First-principles data

tetragonal Ba₆ZnSn₃Nb₂O₁₈ (I4/mmm, no. 139) by r2SCAN meta-GGA -> net magnetic moment μ 0.00 μB per atom
K2CN2 (P21) by r2SCAN meta-GGA -> net magnetic moment μ 0.00 μB per atom
L10 PtCd by r2SCAN meta-GGA -> net magnetic moment μ 0.00 μB per atom
orthorhombic CaBrCl (calcium bromide chloride) (Pca2₁, no. 29) by r2SCAN meta-GGA -> net magnetic moment μ 0.00 μB per atom
orthorhombic Lu₃Ni₃Pb₂ (Cmcm, no. 63) by r2SCAN+rVV10 -> net magnetic moment μ 0.00 μB per atom
orthorhombic Na₂PtH₃ (Immm, no. 71) by r2SCAN meta-GGA -> net magnetic moment μ 0.00 μB per atom
cubic CaAg₃O₄ (Pm-3n, no. 223) by r2SCAN meta-GGA -> net magnetic moment μ 0.00 μB per atom
cubic HfNiSb (F-43m, no. 216) by r2SCAN meta-GGA -> net magnetic moment μ 0.00 μB per atom
rhombohedral YNb₄TcRu₄ (R-3m, no. 166) by r2SCAN meta-GGA -> net magnetic moment μ 0.00 μB per atom
cubic RaSeO₃ (Pm-3m, no. 221) by r2SCAN+rVV10 -> net magnetic moment μ 0.00 μB per atom
orthorhombic PbSnI₄ (Pmm2, no. 25) by r2SCAN+rVV10 -> net magnetic moment μ 0.00 μB per atom
cubic Cs₂CdSnF₆ (Fm-3m, no. 225) by r2SCAN+rVV10 -> net magnetic moment μ 0.00 μB per atom